Simulation summary

Q: What does r2SCAN give for a neutral Se monovacancy (VSe) in a sheet of Hf3Se2 (supercell size: 20 atoms)?
A: The thickness excluding van der Waals radii is 5.744 angstrom, the average outward movement of the atoms coordinating the defect site is -0.036 angstrom and the maximum atomic displacement in the host lattice is 0.046 angstrom.

Task: estimate the r2SCAN result for Al at the Ge position (AlGe) in a sheet of GeSe (germanium(II) selenide) (3.7% Al-doped).
Answer: thickness excluding van der Waals radii 1.754 angstrom, mean distance between the dopant and its 3 nearest neighbours 2.435 angstrom and relative change in area per atom 0.352 %

Q: What does r2SCAN give for a neutral Se monovacancy (VSe) in a sheet of Se6TiZr2 (supercell size: 36 atoms)?
A: The thickness excluding van der Waals radii is 3.321 angstrom, the average outward movement of the atoms coordinating the defect site is 0.414 angstrom and the maximum atomic displacement in the host lattice is 0.429 angstrom.

Q: What does r2SCAN+D3(BJ) give for an isolated sheet of orthorhombic AgHS (Aem2) (4-layer slab)?
A: The thickness excluding van der Waals radii is 21.32 angstrom and the mean interlayer d-spacing is 5.692 angstrom.

Q: What does PBEsol give for a neutral Mn monovacancy (VMn) in a sheet of Br6CdMn2 (supercell size: 36 atoms)?
A: The thickness excluding van der Waals radii is 3.091 angstrom, the average outward movement of the atoms coordinating the defect site is 0.110 angstrom and the maximum atomic displacement in the host lattice is 0.201 angstrom.

Q: What does PBEsol give for a neutral S monovacancy (VS) (next to 2 Mo and 1 Nb) in a sheet of Mo2NbS10W2 (supercell size: 30 atoms)?
A: The thickness excluding van der Waals radii is 3.227 angstrom, the average outward movement of the atoms coordinating the defect site is 0.061 angstrom and the maximum atomic displacement in the host lattice is 0.106 angstrom.

Q: What does r2SCAN give for a neutral Se monovacancy (VSe) (site 4 of 5) in a sheet of Se10SnZr4 (supercell size: 30 atoms)?
A: The thickness excluding van der Waals radii is 3.800 angstrom, the average outward movement of the atoms coordinating the defect site is 0.167 angstrom and the maximum atomic displacement in the host lattice is 0.442 angstrom.

Q: What does r2SCAN give for a neutral Sn monovacancy (VSn) in a sheet of Br3LiSn (supercell size: 20 atoms)?
A: The thickness excluding van der Waals radii is 8.097 angstrom, the average outward movement of the atoms coordinating the defect site is -0.086 angstrom and the maximum atomic displacement in the host lattice is 0.995 angstrom.